Calculated properties

Ca₂Au₄Zn₃Ge (space group P-4m2) by r2SCAN => real part of the dielectric function at 633 nm -17, imaginary part of the relative permittivity at 633 nm 18
Sc4Sb2PSe (space group P2/m) by r2SCAN => real part of the dielectric function at 633 nm 6.8, imaginary part of the relative permittivity at 633 nm 10
La2Pt3Zn6 (space group P-62m) by r2SCAN => real part of the dielectric function at 633 nm -9.6, imaginary part of the relative permittivity at 633 nm 18
Fr₂NaI (space group P4/mmm) by r²SCAN+rVV10 => real part of the dielectric function at 633 nm -2.9, imaginary part of the relative permittivity at 633 nm 2.3
Sr₃Pd₄Ga₂ (space group C2/m) by r2SCAN => real part of the dielectric function at 633 nm -6.5, imaginary part of the relative permittivity at 633 nm 8.0
Sc₃RhPd₂Ga₃ (space group P-62m) by r2SCAN => real part of the dielectric function at 633 nm 3.9, imaginary part of the relative permittivity at 633 nm 20
K₃AgSe₄ (space group Immm) by r²SCAN+rVV10 => real part of the dielectric function at 633 nm 1.5, imaginary part of the relative permittivity at 633 nm 1.9
CoPd₂Cu (space group R-3m) by r2SCAN => real part of the dielectric function at 633 nm -11, imaginary part of the relative permittivity at 633 nm 22
V₃Ga₂N (space group P4₁32) by r2SCAN => real part of the dielectric function at 633 nm 2.2, imaginary part of the relative permittivity at 633 nm 20
Rh₂MoGa (space group P4/mmm) by r2SCAN => real part of the dielectric function at 633 nm 3.8, imaginary part of the relative permittivity at 633 nm 34
Ca₃Rh₄Ge₄ (space group Immm) by r2SCAN => real part of the dielectric function at 633 nm -4.3, imaginary part of the relative permittivity at 633 nm 18
BiSb2Te3 (space group P-3m1) by r²SCAN+rVV10 => real part of the dielectric function at 633 nm 6.8, imaginary part of the relative permittivity at 633 nm 60
Ca4PdCu (space group C2/c) by r2SCAN => real part of the dielectric function at 633 nm -9.9, imaginary part of the relative permittivity at 633 nm 6.8
SrGe2 (space group P-3m1) by r2SCAN => real part of the dielectric function at 633 nm 18, imaginary part of the relative permittivity at 633 nm 17
RuIrZnSn (space group F-43m) by r2SCAN => real part of the dielectric function at 633 nm 6.2, imaginary part of the relative permittivity at 633 nm 15
SrCa₂Ag₂Al₇ (space group R-3m) by r2SCAN => real part of the dielectric function at 633 nm -6.9, imaginary part of the relative permittivity at 633 nm 21